Simulation summary

Task: estimate the DFT-r2SCAN result for ScGa(BO3)2 [R-3] (at 300 K).
Answer: frequency below which heat is carried in 100 nm grains (50%) 136 cm-1 and frequency below which heat is carried in 100 nm grains (90%) 300 cm-1

Task: estimate the r2SCAN+rVV10 result for Sr3As4 [Fdd2] (at 600 K).
Answer: frequency below which heat is carried in 100 nm grains (50%) 42 cm-1 and frequency below which heat is carried in 100 nm grains (90%) 92 cm-1

Task: estimate the r2SCAN+rVV10 result for InP2S6 [R3] (at 600 K).
Answer: frequency below which heat is carried in 100 nm grains (50%) 37 cm-1 and frequency below which heat is carried in 100 nm grains (90%) 66 cm-1

Task: estimate the r2SCAN+rVV10 result for BaSrMgBi2 [Cmc21] (at 300 K).
Answer: frequency below which heat is carried in 100 nm grains (50%) 39 cm-1 and frequency below which heat is carried in 100 nm grains (90%) 80 cm-1

Q: What does r2SCAN+U give for NiCoGeO4 [Imma] (at 300 K)?
A: The frequency below which heat is carried in 100 nm grains (50%) is 121 cm-1 and the frequency below which heat is carried in 100 nm grains (90%) is 240 cm-1.

Q: What does DFT-r2SCAN give for wurtz-stannite Li2CdSnS4 (at 300 K)?
A: The frequency below which heat is carried in 100 nm grains (50%) is 47 cm-1 and the frequency below which heat is carried in 100 nm grains (90%) is 130 cm-1.

Q: What does r2SCAN+U give for LiFeSe4O10 [Pnc2] (at 300 K)?
A: The frequency below which heat is carried in 100 nm grains (50%) is 51 cm-1 and the frequency below which heat is carried in 100 nm grains (90%) is 147 cm-1.

Task: estimate the DFT-r2SCAN result for PbBi2CdO6 [R3] (at 300 K).
Answer: frequency below which heat is carried in 100 nm grains (50%) 44 cm-1 and frequency below which heat is carried in 100 nm grains (90%) 141 cm-1